Calculated properties

Calculations on a neutral Ga vacancy (next to 3 As and 1 P) in Ga3AlPAs3 (P3m1) (32-atom cell) with SCAN (remark: doubtful) yield a net spin moment of the cell of 1.06 μB.